{"formula": "Cu4In3Bi", "sg": "C2/c, no. 15", "xc": "HSE06", "density of states within about 0.4 eV of the Fermi level [states/eV per atom]": 0.297}
{"formula": "LiSmS2", "sg": "P4/mmm", "xc": "HSE06", "remark": "doubtful: it includes the strain energy of another functional's geometry", "energy relative to the R-3m order [meV/atom]": -217.6}
{"formula": "NiRu3Co2", "sg": "Amm2, no. 38", "case": "+3% biaxial strain parallel to (100)", "xc": "r2SCAN", "net magnetic moment [μB/atom]": 0.7}
{"formula": "Mg3LuSc2N3O3", "sg": "C2/m", "xc": "HSE06", "calculated band gap [eV]": 1.9}
{"formula": "LaAg2AlPb", "sg": "I4mm", "case": "I4mm order with 50% unlike pairs", "xc": "PET-MAD-S 1.6 (machine-learned potential)", "formation energy [eV/atom]": -0.4}
{"formula": "Ru2RhNi2Ti5", "sg": "R-3m", "xc": "PBEsol", "volume [Å³/atom]": 14}
{"formula": "C4H5NO4Se", "sg": "P-1", "case": "+2.4% uniaxial strain along [010], other dimensions held", "xc": "r²SCAN+D3(BJ)", "remark": "doubtful: it relaxed to a cell whose proportions differ from the given one's by over 8%", "energy relative to the unstrained cell [meV/atom]": 0.289, "uniaxial stress, positive in tension [GPa]": 0.356}
{"formula": "Na2AlF5", "sg": "Immm, no. 71", "xc": "PET-MAD-S 1.6 (machine-learned potential)", "remark": "without LO-TO splitting", "highest zone-center phonon frequency [cm-1]": 655}